Compound & Symmetry & System & experiment & Theory & Remark & Highest zone-center phonon [cm-1] \\
\hline
monoclinic AuLaS$_{2}$ & P2$_{1}$/m & under uniaxial strain of +3.6% in the [100] direction, other dimensions fixed & - & GGA-PBEsol & without LO-TO splitting & 376 \\
rhombohedral Zr$_{3}$N$_{2}$ & R$\bar{3}$m & fixed Ti$_{3}$N$_{2}$ cell & - & r²SCAN & without LO-TO splitting & 724 \\
NbCoSi2 & P4/nmm & - & - & PET-OMat-S (machine-learned potential) & without LO-TO splitting & 419 \\
monoclinic Cu$_{2}$SiS$_{3}$ & - & (001) biaxial strain, ε = +1.5% & - & GGA-PBEsol & without LO-TO splitting & 527 \\
B1 cadmium selenide & - & ε$_{biax}$ = +2.4% in the (110) plane, all other strains zero & unstrained CdSe (wurtzite, P63mc): zone-centre TO phonon = 171 cm⁻¹ (A1, Raman spectroscopy) & GGA-PBEsol & without LO-TO splitting & 84 \\
pyrite-type SiN$_{2}$ & - & - & - & GGA-PBEsol & without LO-TO splitting & 1023 \\
trigonal Ga$_{3}$Pb$_{3}$Ge$_{2}$SbO$_{14}$ & P321 & - & - & GGA-PBEsol & without LO-TO splitting & 803 \\
tetragonal Au$_{2}$PtY & P4/mmm & - & - & HSE & without LO-TO splitting & 159 \\
monoclinic GaAlSb$_{2}$O$_{8}$ & P2 & (001) biaxial strain, ε = +0.5% & - & GGA-PBEsol & without LO-TO splitting & 754 \\
tetragonal SnCuNb$_{4}$ & I422 & fixed Nb$_{4}$CuGa cell & - & r²SCAN & without LO-TO splitting & 331 \\
monoclinic TiZr$_{2}$S$_{3}$H$_{3}$I$_{3}$ & Cm & fixed Zr$_{2}$TiS$_{3}$H$_{3}$Br$_{3}$ cell & - & r²SCAN+D3(BJ) & without LO-TO splitting & 1306 \\
Hf3TiCN3 & Pmmm & - & - & r²SCAN & without LO-TO splitting & 652 \\
orthorhombic Ga$_{2}$InZnLa & Imm2 & - & - & GGA-PBEsol & without LO-TO splitting & 246 \\
monoclinic V$_{3}$NbTa & Cm & at p = 3 GPa & - & r²SCAN & without LO-TO splitting & 232 \\
hexagonal Zn$_{3}$Pt$_{2}$Sr & P6/mmm & - & - & r²SCAN & without LO-TO splitting & 218 \\
rhombohedral Ni$_{4}$Mo & R$\bar{3}$m & - & - & EAM (force field) & without LO-TO splitting & 289 \\